Computed values

compound; symmetry; case; theory; remark; result
SnAsTe3; -; two-dimensional crystal; r2SCAN+SOC; -; near-Fermi-level density of states (DOS, window half-width ≈ 0.4 eV) 0.420 states/eV per atom
TiIrCo4; F-43m, #216; substitutional Nb impurity at the Ti site (NbTi), with 25% niobium; r2SCAN meta-GGA; doubtful; "near-Fermi-level density of states (DOS, window half-width ≈ 0.4 eV) 0.965 states/eV per atom; spin polarisation of the electronic states near the Fermi level -49.49 %; cell spin magnetic moment 28.56 μ_B; largest local magnetic moment (spin contribution) 1.934 μ_B"
Pt2Bi3Te; P-3, #147; substitutional Sb impurity at the Bi site (SbBi), site fraction 1/18; r2SCAN meta-GGA; -; near-Fermi-level density of states (DOS, window half-width ≈ 0.4 eV) 0.440 states/eV per atom
HfOsP; P31m; -; SCAN; -; near-Fermi-level density of states (DOS, window half-width ≈ 0.4 eV) 0.425 states/eV per atom